Computed values

ruthenium aluminide (RuAl) [Pm-3m], Cu diffusion via vacancies, substituting for Al, as a complex with a vacant Al site by r2SCAN (remark: a structure wasn't relaxed in its final electronic state) → Q_Bader(Cu), lowest-energy state 0.03 e, magnetic moment of the copper atom in the minimum-energy configuration 0.01 μ_B, relaxation volume Ω_rel of the lowest-energy state -2.6 Å3, nearest copper-ruthenium separation in the lowest-energy state 2.55 Å, nearest copper-aluminum separation in the lowest-energy state 2.90 Å
niobium nitride (NbN) [P-6m2], Cu interstitial by r2SCAN → net Bader charge of copper -0.10 e, atomic magnetic moment of copper 0.0 μ_B, trace of the relaxation volume tensor 14.2 Å3, closest Cu-N contact 1.86 Å, closest Cu-Nb contact 2.36 Å
single Cu atom on unsupported 1H-phase WSe2 monolayer with a pore left by removing one W and its full shell of six Se, at its landing site by r²SCAN+rVV10 → Cu Bader charge -0.10 e, local magnetic moment on the Cu atom from Hirshfeld partitioning 0.12 μ_B, total magnetisation 1 μ_B, shortest Cu–W distance d_min 2.65 Å
Nb4N3 [I4/mmm], Cu diffusion via vacancies, substituting for Nb, as a complex with a vacant Nb site by r2SCAN → Bader charge on Cu at the saddle point 0.12 e, transition-state copper magnetic moment 0.0 μ_B, relaxation volume at the saddle point -2.3 Å3, minimum Cu-N distance at the transition state 2.28 Å, minimum Cu-Nb distance at the transition state 2.66 Å
single Cu atom on suspended single-layer 1T-SnS2 with one V_S in the top face, relaxed adsorption geometry, approach from above by r²SCAN+rVV10 → Cu Bader charge 0.42 e, local magnetic moment on the Cu atom from Hirshfeld partitioning 0.17 μ_B, total magnetisation 1 μ_B, shortest Cu–S distance d_min 2.14 Å, shortest Cu–Sn distance d_min 2.50 Å
Cu(111) (clean surface), surface Cu atom (bonded to 9 Cu, and to Sn of the adsorbate; 0.1 Å below the adsorbate-free surface's top heavy atom) beside reacted SnBr4 (split into Br2Sn (on Cu) and 2 × Br (on Cu)), θ = 1.14 nm⁻² by r²SCAN on r²SCAN+rVV10 geometries (remark: other products may be lower) → atoms-in-molecules (AIM) charge on Cu in the ground state -0.13 e, Bader charge on Cu in the core-hole state, including the charge of the hole 0.37 e
one Cu atom on free-standing pristine monolayer 1T-HfS2, where it lands by r²SCAN+rVV10 → Cu Bader charge 0.48 e, shortest Cu–S distance d_min 2.20 Å, shortest Cu–Hf distance d_min 2.91 Å
cadmium telluride (CdTe) [F-43m], interstitial copper at a coherent (111) twin boundary, rotation-type twin, total supercell charge +1 by r2SCAN → QTAIM charge of Cu at the energetically most favorable site in the fault 0.22 e, shortest interatomic distance from Cu at its lowest-energy position in the fault 2.605 Å, Bader charge of Cu far from the fault 0.23 e, shortest interatomic distance to Cu at a site far from the fault 2.643 Å